transition-state theory on HSE06-D3(BJ)//r²SCAN+rVV10 gives the reaction PH3(g) + H* → PH2* + H2(g) (exchange with a surface group; the two bonds swap partners) at a surface Si atom on H-covered Si(001)-2×1, strained by −3.0% in its plane (2.22 nm² cell) (remark: not checked against measurements) a log10 of the rate of crossing the barrier in s⁻¹ (from the gas at 1 Torr, per free site, 400 °C) of -11.0, a log10 of the rate of crossing the barrier in s⁻¹ (from the gas at 1 Torr, per free site, 600 °C) of -7.8, a log10 of the rate of crossing the barrier in s⁻¹ (from the gas at 1 Torr, per free site, 800 °C) of -5.7, a log10 of the rate of crossing the barrier in s⁻¹ (from the gas at 1 Torr, per free site, 1000 °C) of -4.2 and a log10 of the rate constant of crossing the barrier in s⁻¹ (from the adsorbed state, 400 °C) of -3.4.
transition-state theory on r²SCAN+rVV10 gives the reaction O-SiHMe(OEt)* + H2O → O-SiHMe(OH)* + EtOH (co-reactant's ligand exchange; following O-H* + SiHMe(OEt)2 → O-SiHMe(OEt)* + EtOH; the grafted Si is bonded to one O of the surface) on amorphous SiO2 surface bearing 4.1 OH groups per nm² (slab model with a 1.45 nm² lateral cell) (remark: this method missed its lab check on barriers; one patch of a glass that a learned potential made) a log10 of the rate of crossing the barrier in s⁻¹ (from the gas at 1 Torr, per free site, 100 °C) of -4.4, a log10 of the rate of crossing the barrier in s⁻¹ (from the gas at 1 Torr, per free site, 200 °C) of -3.2, a log10 of the rate of crossing the barrier in s⁻¹ (from the gas at 1 Torr, per free site, 300 °C) of -2.5, a log10 of the rate of crossing the barrier in s⁻¹ (from the gas at 1 Torr, per free site, 400 °C) of -1.9, a log10 of the rate constant of crossing the barrier in s⁻¹ (from the adsorbed state, 100 °C) of -0.1 and a log10 of the rate constant of crossing the barrier in s⁻¹ (from the adsorbed state, 200 °C) of 2.3.